Crystal	Symmetry	System	Functional	Average outward displacement of the defect's nearest neighbors [Å]	Maximum atomic displacement in the host lattice [Å]
Ba2Pd3AgSb4	P-4m2	neutral Sb vacancy (site 1 of 3), 30-atom cell	r2SCAN	0.116	0.124
SnGe	P-6m2	neutral Sn-on-Ge antisite (site 1 of 3), 36-atom cell	r2SCAN	0.138	0.158
H6CdI2C2N2O2	P-1	neutral vacant iodine site (Va(I)), 30-atom cell	HSE06+D3	-0.104	0.846
Ti3MoRuCo	P4mm	neutral Co-on-Ru antisite, 24-atom cell	r2SCAN	-0.008	0.045
GaBSb2	R3m	neutral vacant antimony site (Va(Sb)) (next to 1 B and 3 Ga), 28-atom cell	PBEsol	-0.431	0.706
SrScCuTe3	P21/m	neutral vacant strontium site (Va(Sr)), 24-atom cell	r2SCAN	-0.009	0.102
YCuAl2	C2/m	neutral Cu vacancy (site 1 of 2), 36-atom cell	r2SCAN	0.031	0.035
Hf3Zr2N5	Cm	neutral vacant zirconium site (Va(Zr)) (site 2 of 2), 30-atom cell	PBEsol	0.250	0.260
IrPt3Ge4	Pm	neutral vacant germanium site (Va(Ge)) (next to 1 Ir and 5 Pt), 32-atom cell	r2SCAN	0.021	0.158
Ca3Zn	Cmcm	neutral Ca vacancy (6-fold site), 24-atom cell	r2SCAN	-0.087	0.146
YSc4In3N8	P2/m	neutral vacant nitrogen site (Va(N)) (next to 3 In, 2 Sc and 1 Y), 32-atom cell	r2SCAN	0.034	0.117
Pb2Sn2SeTe3	P1	neutral selenium-on-tellurium antisite (Se(Te)) (site 1 of 3), 32-atom cell	PBEsol	-0.102	0.174